{"compound": "In3S4", "space_group": "I4_1/amd, no. 141", "system": "substitutional Zn impurity at the In site (6-fold site), 1 in 12", "method": "r2SCAN+D3(BJ)-ATM", "electronic density of states near the Fermi level (within about 0.4 eV) [states/eV per atom]": 0.273}
{"compound": "L12 NbRu3", "system": "substitutional Zr impurity at the Ru site, 1 in 24", "method": "WC", "electronic density of states near the Fermi level (within about 0.4 eV) [states/eV per atom]": 1.100}